Within r2SCAN+rVV10, Be2TeS [Pna21] is found to have an incompressibility of 77 GPa. La3Al8C8(0001) surface [P-3m1] was studied in DFT (r2SCAN), where its WF equals 2.26 eV.